Simulation summary

- Li₂MgIn₄ (P4/mmm): r2SCAN magnetic moment 0.00 μ_B/atom